r²SCAN+rVV10 gives the band of the antisymmetric C-H stretch of CH2 bonded to C and N (the higher in wavenumber of 2 such; one mode per cell) at the reacting site after the step Hf(NEtMe)4 → Hf(NEtMe)3* + NEtMe* on bare α-quartz SiO2(0001), closed by siloxane bridges (1.4 nm² cell) (remark: the product may have lower forms) a mean length of the stretching bonds of 1.086 Å and a Cartesian force constant between the bond's two atoms (along the bond) of 31.7 eV/Å². r²SCAN+rVV10 gives BF3 adsorbed on a free monolayer of MoS2 (coverage 0.72 per nm², intact) (remark: not checked against measurements) an adsorption energy (negative if bound) of -0.26 eV. r²SCAN+rVV10 predicts that an N atom (in C4H12N2Sn; bonded to 2 C and Sn, and to Mo of the surface) of reacted Sn(NMe2)4 (split into C4H12N2Sn (on Mo) and 2 × C2H6N (on Mo)) on bare Mo(110) slab (coverage 0.89 per nm²) (remark: other products may be lower) has a shortest bond length N-C of 1.45 Å, a longest bond length N-C of 1.46 Å, a bond length N-Sn of 2.20 Å, a bond length N-Mo (to the surface) of 2.31 Å and a height above the adsorbate-free surface's top heavy atom of 2.4 Å. HSE06 predicts that tetragonal (P42/nmc) ZrO2 with Al on 6.25% of the cation sites and W on 3.12% of the cation sites (stress-free, one quasi-random Zr29Al2WO64 cell) (remark: not checked against measurements; the tetragonal cell is distorted, and is tetragonal only on average) has a theoretical band gap (counting any defect levels) of 4.7 eV.